## Pt3Sn2TeS [R3m]
SCAN results
remark: doubtful: it includes the strain energy of another functional's geometry
E_form: -0.3 eV/atom

## Ta2Mo [Fmmm]
r²SCAN results
remark: doubtful: it includes the strain energy of another functional's geometry
E_form: -0.1 eV/atom

## GaSe, sheet, two monolayers in the same orientation, selenium above selenium
vdW-DF-cx results
ionization potential: 5.6 eV

## ZrTi [P-3m1], 4 + 4 superlattice
revPBE results
volume per atom: 21 Å3/atom